Simulation summary

Crystal & Case & Theory & Remark & Bond length C-H [Å] & Bond length C-O [Å] & Height above the adsorbate-free surface's top heavy atom [Å] \\
\hline
α-cristobalite SiO2(101) with 4.9 single silanols per nm² & C atom (in C3H11HfO6Ti; bonded to 3 H and O; one of 3 alike) of the adsorbed product of the step Hf-O-H* + Ti(OMe)4 → Hf-O-Ti(OMe)3* + MeOH (earlier: HfCl4 binds at O-H and loses Cl as HCl, then H2O replaces the grafted group's Cl with OH, releasing HCl (three times)), coverage 0.61 per nm² & r2SCAN+rVV10 & the product may have lower forms & 1.09 & 1.40 & 4.8 \\